DFT results

crystal  symmetry  case  theory  remark  result
uncovered (111) face of copper  -  surface Cu atom (bonded to 9 Cu, and to O of the adsorbate; 0.1 Å above the adsorbate-free surface's top heavy atom; one of 3 alike) beside the adsorbed product of the step H2O → OH* + H* (H2O dissociates at a bond to H), coverage 1.14 per nm²  r2SCAN on r2SCAN+rVV10 geometries  the product may have lower forms  Bader charge of Cu (ground state) 0.19 e; Bader charge of Cu (with the core hole, counting its charge) 0.68 e; range of the initial-state Cu 2p3/2 shifts over the like atoms (highest less lowest) 0.08 eV
bare Cu2O (111) substrate  -  surface Cu atom (bonded to O, and to Cl of the adsorbate; 0.6 Å below the adsorbate-free surface's top heavy atom) beside reacted SiHCl3 (split into Cl2HSi (on Cu and O) and Cl (on Cu)), coverage 0.81 per nm²  r2SCAN on r2SCAN+rVV10 geometries  another termination may be more stable; the surface is metastable, as it has a lower form; includes a rearrangement of the slab; other products may be lower  Bader charge of Cu (ground state) 0.49 e; Bader charge of Cu (with the core hole, counting its charge) 1.03 e
α-cristobalite SiO2(101) slab with single (Q3) silanols at a coverage of 4.9 nm⁻²  -  Cu atom (in C5H7CuO2; bonded to 2 O, and to O of the surface) of the adsorbed product of the step O-H* + Cu(acac)2 → O-Cu(acac)* + Hacac, coverage 0.61 per nm²  r2SCAN on r2SCAN+rVV10 geometries  the product may have lower forms; less sure, as electrons probably drifted into a level that the hole pulls down  Bader charge of Cu (with the core hole, counting its charge) 1.43 e; local spin moment of Cu (with the core hole) 0.03 μB; adsorbate's gain of Bader electrons with the core hole (which overstates the charge transfer) 0.38
Ta4N3  I4/mmm  Cu_i migration, vacancy-ordered rock-salt structure  DFT (r2SCAN)  -  Bader charge of Cu (at the transition state) -0.85 e; magnetic moment of Cu (at the transition state) 0 μB; relaxation volume (at the transition state) 15.7 Å³; shortest Cu-Ta distance (at the transition state) 2.16 Å; shortest Cu-N distance (at the transition state) 2.72 Å